Formula	Symmetry	System	expt.	Theory	Remark	EA [eV]
La$_{2}$YScO$_{6}$ (lanthanum yttrium scandium oxide)	Cm	(010) facet, 7.5 Å thick	-	r2SCAN+D3(BJ)+SOC	-	0.92
LiNbO3	-	(10-11) film, about 9 Å thick, with S for the outermost O	-	HSE06@PBE	-	3.81
AlN (aluminium nitride)	F$\bar{4}$3m	(110) facet, 9.3 Å thick	AlN (P63mc): electron affinity 1.9 eV	DFT-r2SCAN	-	2.69
Pd3P2S8	P-3m1	sheet, 2 layers	-	r2SCAN+D3(BJ)	-	4.73
CdZnS$_{2}$ (cadmium zinc sulfide)	R3m	(11$\bar{2}$0) facet, 7.9 Å thick	-	DFT-PBE	-	4.01
Al$_{3}$PAs$_{2}$(11$\bar{2}$0) surface	P3m1	7.9 Å thick	-	r2SCAN+D3(BJ)	-	4.28
Ge$_{3}$C	-	(11$\bar{2}$0) thin film, approximately 7 Å thick	-	PW91	-	3.99
WMoSe3Te	Pmn21	sheet, 1 layer	-	PBE+D3(BJ)	doubtful	3.92
rock-salt SrO	Fm-3m	(110) surface, 9.0 Å film	SrO (Fm-3m): electron affinity 1 eV	DFT-r2SCAN	-	1.04
wurtzite ZnTe	P63mc	(10-10) surface, 11.1 Å film	ZnTe (F-43m): electron affinity 3.5 eV (approximate value)	DFT-PBEsol	-	3.47
SnGe	F-43m	(110) surface, 8.8 Å film, hydrogen-capped	-	DFT (LDA)	-	4.06
hexagonal diamond Si	P63/mmc	(11-20) surface, 3.8 Å film, hydrogen-capped	-	DFT-PBE	-	2.58
ScInO$_{3}$ (scandium indium oxide)	R$\bar{3}$	(0001) facet, 4.7 Å thick	-	DFT (LDA)	-	3.50
Ge$_{4}$STe$_{3}$	-	ultrathin sheet	-	DFT-PBEsol	-	3.50
GeSiO$_{4}$(010) surface	P2$_{1}$/c	4.3 Å thick	-	HSE06@PBE	-	5.03
InGaBAs$_{3}$(11$\bar{2}$0) surface	P3m1	5.9 Å thick	-	DFT (LDA)	-	4.79
ScHgGaO4	R3m	(11-20) surface, 8.3 Å film	-	DFT-PBE	-	4.09
CsSbF$_{6}$ (caesium hexafluoroantimonate)	R$\bar{3}$	(11$\bar{2}$0) facet, 11.3 Å thick	-	r2SCAN+D3(BJ)	-	3.76
Sn$_{2}$Ge$_{2}$SeTe$_{3}$(010) surface	Cm	6.5 Å thick	-	HSE06@PBE	-	3.99
SnSSe	P6$_{3}$mc	ultrathin sheet, 4 ML	-	PBEsol+D3	doubtful	5.76
HgSbSe$_{3}$	-	ultrathin sheet	-	DFT-PBE	-	4.88
ordered Mg₀.₅Cd₀.₅Cl₂	P2/c	nanosheet, 2 layers	-	DFT (LDA)	-	4.18
Cs$_{5}$Sr$_{2}$Sb$_{3}$ (cesium strontium antimonide)	I4/mmm	(100) facet, 11.7 Å thick	-	AM05	-	0.88
anti-CdCl2-type cesium monoxide(11$\bar{2}$0) surface	-	10.3 Å thick	Cs2O (R-3m): electron affinity 0.6 eV (n-type)	DFT (LDA)	-	1.84
ScN (scandium(III) nitride)	-	(001) thin film, roughly 11 Å in thickness, outermost Sc sites occupied by In	-	DFT-PBE	-	3.68
anatase hafnium dioxide(001) surface	I4$_{1}$/amd	5.3 Å thick	HfO2 (phase not stated): electron affinity 2.5 eV	DFT-r2SCAN	-	1.81
TiGeO$_{4}$(010) surface	Cmmm	12.9 Å thick	-	DFT-HSE06	-	5.98
MgZnO$_{2}$ (magnesium zinc oxide)	P3m1	(11$\bar{2}$0) facet, 4.9 Å thick	-	DFT-PBE	-	3.51
Li4NCl	R-3m	(11-20) surface, 7.2 Å film	-	DFT-PBEsol	-	2.03
CsI (caesium iodide)	Fm$\bar{3}$m	(110) facet, 5.4 Å thick	CsI (Pm-3m): electron affinity 0.1 eV	DFT-PBEsol	-	1.52
GaTeCl	Pnnm	ultrathin sheet, 2 ML	-	PBE+D3(BJ)	-	4.25
PbFCl-type zirconium oxide sulfide(100) surface	-	3.6 Å thick	-	r2SCAN+D3(BJ)	-	4.30